fct iron platinum(1 0 1) surface (sites: 1) was studied in RPA, on RPBE's structures, where its RPA adsorption energy of F equals -0.37 eV.